DFT results

r2SCAN with HSE06 band edges gives the point defect Sm_Zn in MgZnSeS [R3m] (in the growth that favours it most) (remark: further charges may be stable) a defect formation energy E^f for a mid-gap Fermi level of 1.29 eV.
r2SCAN predicts that a (110)-oriented surface of Sc₂Ni₂In [P4/mbm] (terminated by a half-occupied layer of In over Sc) has a scalar surface stress ½ Tr f (positive if tensile) of 1.3 N/m.
r2SCAN with HSE06 band edges gives the point defect Hᵢ in TiSn₉O₂₀ [C2/m] (in the growth that favours it most) (remark: further charges may be stable) a defect formation energy E^f for a mid-gap Fermi level of -0.42 eV.
r2SCAN gives a (111)-oriented surface of Ge (terminated by Ge over Ge, from the bulk band edges) an EA of 4.47 eV. Experimentally, it has an electron affinity of 4.13 eV (single crystal, (111) face, photoelectric threshold minus gap).
PBE0 gives the (Y_Al–Li_Al) defect complex in AlN (remark: the host may rearrange around Li_Al–Y_Al(+1)) a binding energy of the complex (Li_Al• + Y_Al× ⇌ (Li_Al-Y_Al)•, energy cost of separating the pair) of 0.98 eV.
HSE06 gives the point defect N_O in orthorhombic-I HfO₂ (site 8c at 0.13 0.71 0.37) a ZPL position for electron capture by a center of charge 0 of 3.56 eV, a dFC (electron capture, initial charge state 0) of 1.32 eV, an average phonon energy for electron capture in charge state 0 of 52 meV, a S (Huang–Rhys, lower bound) for e⁻ capture at q = 0 of 25.6, a classical CC-diagram barrier to nonradiative electron trapping by a defect of charge 0 of 0.95 eV and an Eem (radiative e⁻ capture, initial charge 0) of 2.24 eV.
r2SCAN gives a (011̄2)-oriented surface of Ti₄C₃N [R3̄m] (terminated by a half-occupied layer of C over 2 Ti) an E_vac − EF of 4.50 eV.
r2SCAN gives a (001)-oriented surface of α-cristobalite SiO₂ [P4₁2₁2] (terminated by O over Si) a surface energy σ of 2.21 J m⁻². When SiO2 (amorphous) is measured, the mean surface energy is 0.26 J/m² (siloxane (Si-O-Si) surface).
r2SCAN predicts that a (001)-oriented surface of CuBe₂GaSe₄ [I4̄2m] (terminated by a half-occupied layer of Be over 2 Se) has a scalar surface stress ½ Tr f (positive if tensile) of -0.6 N/m.
r2SCAN+rVV10 with HSE06 band edges predicts that the point defect N_Se in Si₂Se₃S [Cm] (site 2a at 0.37 0 0.09) (remark: further charges may be stable) has an acceptor ionization energy (0/-) of 1.29 eV and a charge-state transition level (0/-) under the CBM of 1.60 eV.
HSE06 gives a (0001)-oriented surface of hexagonal perovskite Ba₃MgRu₂O₉ (terminated by a half-occupied layer of Mg over 3 O, from the bulk band edges) an EA of 2.26 eV.
r2SCAN with HSE06 band edges predicts that Na on Hf's site in Na5Hf2F13 [C2/m] has a ZPL position for electron capture by a center of charge -2 of 4.81 eV, a dFC (electron capture, initial charge state -2) of 0.90 eV, an average phonon energy for electron capture in charge state -2 of 44 meV, a classical CC-diagram barrier to nonradiative electron trapping by a defect of charge -2 of 4.27 eV, an Eem (radiative e⁻ capture, initial charge -2) of 3.92 eV and an emission bandwidth at room temperature for electron capture by a center of charge -2 of 0.56 eV.
r2SCAN+rVV10 gives a (100)-oriented surface of Cd₄Te₃S [Pmm2] (terminated by Cd₂TeS over Cd₂Te₂, from the bulk band edges) an E_vac − E_VBM of 5.44 eV.
r2SCAN+rVV10 with HSE06 band edges predicts that the point defect Sb_Ga in CuAu-I-type Ga₂SbAs (remark: further charges may be stable) has a number of unpaired electrons per defect of charge +2 of 0.00, a number of unpaired electrons per defect of charge +1 of 1 and a number of unpaired electrons per defect of charge 0 of 0.00.
r2SCAN with HSE06 band edges gives Zr on Y's site in T-YTaO4 [I41/a] a free-to-bound emission linewidth at room temperature (hole capture in charge state -3) of 0.59 eV.
r2SCAN predicts that a random alloy of Ti₃.₇₅Zr₁.₂₅Ge₃ [P6₃/mcm] has a formation enthalpy of -0.75 eV/atom.